Simulation summary

formula; case; functional; remark; result
non-crystalline In–Ga–Zn oxide with [In]:[Ga]:[Zn] = 1:4:1; "O atom (bonded to 1 In, 1 Ga and 1 Zn; 3.48 Å from the defect) at an O vacancy holding one H (charge -1; as H on metal; the missing O was bonded to 3 Ga; nearest metals Ga at 1.5 Å, Ga at 2.1 Å, Ga at 2.4 Å, Ga at 3.7 Å and Ga at 3.8 Å)"; LAK on r2SCAN geometries; "such values missed their lab check; a learned potential made the glass; metals trap two of the electrons, and in HSE06 such forms are almost never as stable as charge +1; the sign means little, as η is near 1"; ¹⁷O quadrupolar coupling constant C_Q -3.82 MHz
amorphous gallium zinc oxide with an atomic Ga:Zn ratio of 1:2; "O atom (bonded to 2 Ga and 1 Zn; 3.86 Å from the defect) at interstitial H (charge -1; as H on metal; nearest metals Zn at 1.6 Å, Zn at 1.7 Å, Ga at 2.7 Å, Zn at 3.0 Å and Ga at 3.5 Å)"; HSE06 on r2SCAN geometries; "such values missed their lab check; a learned potential made the glass; usually not the lowest form at this charge; includes a lasting rearrangement of the glass"; ¹⁷O quadrupolar coupling constant C_Q 4.56 MHz
amorphous indium zinc oxide with an atomic In:Zn ratio of 1:2; O atom (bonded to 1 In and 3 Zn at 1.94 to 2.10 Å) (the lower in coupling of 2 such), pristine structure from quench run 4; r2SCAN; "such values missed their lab check; a learned potential made the glass"; "¹⁷O quadrupolar coupling constant C_Q -3.26 MHz; EFG tensor asymmetry 0.78"
amorphous In-Ga oxide (In:Ga = 2:1); O atom (bonded to 2 In and 1 Ga at 1.90 to 2.21 Å), defect-free, quenched sample 3; HSE06 on r2SCAN geometries; "such values missed their lab check; a learned potential made the glass"; ¹⁷O quadrupolar coupling constant C_Q 4.72 MHz